Simulation summary

Within rev-vdW-DF2, Si substituting for Ga (6-fold site) in Ca3Cu2Ga9 (Immm) (11.1% Si) is found to have a mean density of states in a window of roughly ±0.4 eV centred on EF of 0.319 states/eV per atom. Within HSE06@PBE, a two-dimensional crystal of W2S3Se (P21/m, #11) (1 layer) (remark: doubtful) is found to have an electron affinity χ of 3.65 eV. Within r2SCAN, Sc3RhPt3 (R-3) is found to have a mean density of states in a window of roughly ±0.4 eV centred on EF of 0.467 states/eV per atom. Ir3Ca5O12 (P-62m, #189) was studied in r2SCAN+SOC, where its mean density of states in a window of roughly ±0.4 eV centred on EF equals 0.402 states/eV per atom. Sn substituting for Ga (next to 3 As and 1 P) in Ga3InPAs3 (P1, #1) (1 in 12) was studied in HSE06 (remark: doubtful), where its substitutional energy equals 1.73 eV. GaIn3P4 (Pm-3m, #221) was studied in BEEF-vdW (remark: doubtful: the cell and its end members may not have kept one structure), where its mixing energy relative to InP and GaP in the Fm-3m structure equals 31.41 meV per atom. Within PBEsol, the (110) facet of AlAuScLi (F-43m, #216) (9.0 Å film) is found to have an E_surf of 1.43 J/m². Within r2SCAN-L, the (010) surface of Ga2SSeTe (Cc) (6.9 Å film) is found to have an electron affinity χ of 4.26 eV. Within r2SCAN, the (001) facet of Mo6WTa5 (Immm, #71) (13.5 Å film) is found to have an E_surf of 2.97 J/m². Within PET-OMAD-S (machine-learned potential), RhMo2Ta3 (Cmmm, #65) is found to have a compression modulus of 228 GPa. Within r2SCAN, the (001) surface of FeAlGe (P4/nmm) (16.4 Å film) is found to have a mean NN distance of 2.426 Å, a slab thickness between the outermost nuclei of 13.84 Å and a minimum nearest-neighbour distance of 2.386 Å. CdCuCsSe2 (C2/m, #12) was studied in optPBE-vdW, where its calculated width of the largest electronic gap close to EF equals 1.741 eV and its calculated energy gap between occupied and unoccupied states equals 1.741 eV. Within HSE06, the (001) facet of RuNb2Ta2 (I4/mmm, #139) (16.3 Å film) is found to have a calculated electronic band gap of 0.00 eV. A neutral Fe antisite on the La site in FeTi2LaO6 (R3, #146) (40-atom cell) was studied in BEEF-vdW, where its mean density of states in a window of roughly ±0.4 eV centred on EF equals 0.467 states/eV per atom, its spin polarization around the Fermi energy equals -80.85 %, its net spin magnetisation per cell equals 17 Bohr magnetons and its highest spin moment of any atom equals 3.545 Bohr magnetons. Within HSEsol, the (11-20) facet of Ti4SiC2S (P-6m2, #187) (7.7 Å film) is found to have a mean density of states in a window of roughly ±0.2 eV centred on EF of 0.366 states/eV per atom. Sn2AgAu (P21/m, #11) was studied in HSE06 (remark: doubtful: it includes the strain energy of another functional's geometry), where its formation energy per atom equals 0.00 eV atom⁻¹. A two-dimensional crystal of NbZr2Se6 was studied in HSEsol, where its E_vac − EF equals 5.20 eV. IrScO4 (P21/c, #14) was studied in SevenNet-0 (machine-learned potential), where its formation energy per atom equals -1.90 eV atom⁻¹. The (10-11) facet of β-thorium disilicide (10.7 Å film) was studied in HISS (remark: doubtful), where its mean density of states in a window of roughly ±0.2 eV centred on EF equals 0.468 states/eV per atom. LuTeH (P-6m2) was studied in PBEsol, where its softest optical mode frequency at q = 0 (negative if unstable) equals 146.4 cm^-1. The (100) surface of ZrCoCu2 (I4/mmm) (7.2 Å film) was studied in PBEsol, where its mean density of states in a window of roughly ±0.2 eV centred on EF equals 0.758 states/eV per atom. The (001) facet of Sc4CSn2 (I4/mmm, #139) (22.2 Å film) was studied in PBEsol, where its calculated electronic band gap equals 0.00 eV. Within r2SCAN, a neutral Hf vacancy in HfIrRhSn (I-4m2) (32-atom cell) (remark: doubtful) is found to have a mean density of states in a window of roughly ±0.4 eV centred on EF of 0.305 states/eV per atom. Li substituting for Ge in GeSb2Te4 (R3m) (1 in 4) was studied in MACE-MPA-0 (machine-learned potential) (remark: doubtful: it includes the strain energy of another functional's geometry), where its substitutional energy equals -0.84 eV. Within LDA, the (110) surface of Hf3RuPd2 (P4/mmm) (4.5 Å film) (remark: doubtful: it includes the strain energy of another functional's geometry) is found to have an E_surf of 2.00 J/m². In substituting for Tl in TlPdF3 (Pm-3m) (1 in 8) was studied in r2SCAN+SOC, where its mean density of states in a window of roughly ±0.4 eV centred on EF equals 0.281 states/eV per atom. Within rVV10, a neutral Hf vacancy in ZrHfSbAs (P-6m2, #187) (32-atom cell) is found to have a mean density of states in a window of roughly ±0.4 eV centred on EF of 0.450 states/eV per atom. Within HSE12s, the (11-20) facet of LaNa3Cl6 (R-3, #148) (10.5 Å film) is found to have a calculated electronic band gap of 5.77 eV. As substituting for Se in NiAg2Ba2O2Se2 (I4/mmm, #139) (1 in 8) was studied in PBEsol (remark: doubtful: it relaxed to a cell whose proportions differ from the given one's by over 8%), where its mean density of states in a window of roughly ±0.4 eV centred on EF equals 0.566 states/eV per atom, its spin polarization around the Fermi energy equals -41.12 %, its net spin magnetisation per cell equals 4.201 Bohr magnetons and its highest spin moment of any atom equals 0.880 Bohr magnetons. Within HSE06, Te substituting for S (site 2 of 2) in Zr3HfS6 (C2/m, #12) (1 in 18) (remark: doubtful: the cells may differ in a second way, such as a distortion that only some of them made, so their differences needn't come from the stated change) is found to have a mean density of states in a window of roughly ±0.4 eV centred on EF of 0.219 states/eV per atom. A neutral Hf vacancy (site 1 of 2) in Al3Ta2Hf4C3 (C2/c, #15) (24-atom cell, from the pure elements) was studied in PBEsol, where its E_form equals 5.18 eV. Within HISS, Al4PtCo3 (P4/mmm, #123) is found to have a mean density of states in a window of roughly ±0.4 eV centred on EF of 0.220 states/eV per atom.